Simulation summary

At the r²SCAN + T-matrix and Boltzmann transport level, beryllium at the carbon position (BeC) in 4H-silicon carbide (4H structure, beryllium relaxes away from the quasi-cubic carbon site to resemble an interstitial next to a vacancy, net charge +4, 1 × 10^20 defects/cm^3, ignoring scattering by free carriers, mean over all directions) (remark: this method missed its lab check on dopants that give free carriers; the defect's scattering is probably a little low) shows a lattice thermal conductivity κL at 300 K including only the force-constant perturbation of the defect of 189 W m⁻¹ K⁻¹.